DFT results

Calculations on ordered Mg0.25Cd0.75S0.5Se0.5 [No. 160] with r2SCAN meta-GGA yield a reciprocal of the direction-averaged inverse hole effective mass of 0.414 m_0.
Calculations on CaInF6 [No. 225] with r2SCAN meta-GGA yield a Poisson's ratio (Voigt–Reuss–Hill average) of 0.385.